Calculated properties

Crystal, Symmetry, Theory, Result
ScTl3F6, #225, r²SCAN, computed direct gap E_g^dir 3.70 eV; computed band-gap energy (incl. SOC) 3.03 eV
Np2Tl2O7, #12, HSE06, computed direct gap E_g^dir 2.74 eV